Task: estimate the optPBE-vdW result for HfNi2Si2 (I4/mmm, no. 139).
Answer: DOS within ~0.4 eV of EF 0.570 states/eV per atom

Task: estimate the DFT (PBEsol) result for P substituting for As in Pt5ZnAs (P4/mmm) (1 in 4).
Answer: DOS within ~0.4 eV of EF 0.463 states/eV per atom

Task: estimate the r2SCAN+rVV10 result for the point defect Re_{Mo} in Mo2C (P-31m, no. 162) (1 in 18).
Answer: DOS within ~0.4 eV of EF 0.625 states/eV per atom

Q: What does BEEF-vdW give for Co2NiAl (P4/mmm, no. 123)?
A: The DOS within ~0.4 eV of EF is 1.108 states/eV per atom, the degree of spin polarisation around EF is -66.48 % and the largest local spin magnetic moment μ_spin is 1.359 μB.

Task: estimate the hybrid DFT (HSE06) result for the point defect Ni_{Au} (site 1 of 3) in Sr2MgAu4Ge3 (P-4m2, no. 115) (1 in 16).
Answer: DOS within ~0.4 eV of EF 0.342 states/eV per atom

Q: What does hybrid DFT (HSE06) give for the point defect K_{Th} in C15 Mg2Th (1 in 8)?
A: The DOS within ~0.4 eV of EF is 0.822 states/eV per atom.

Q: What does SOGGA give for Mg3Cu2Zn2P4 (P-3m1, no. 164)?
A: The DOS within ~0.4 eV of EF is 0.076 states/eV per atom.

Q: What does DFT (PBEsol) give for the point defect La_{Ra} in Ra2VNbO6 (I4/mmm, no. 139) (1 in 6) (remark: not the ground state)?
A: The DOS within ~0.4 eV of EF is 0.327 states/eV per atom, the degree of spin polarisation around EF is 54.53 %, the net μ_spin per cell is 6.253 μB and the largest local spin magnetic moment μ_spin is 1.480 μB.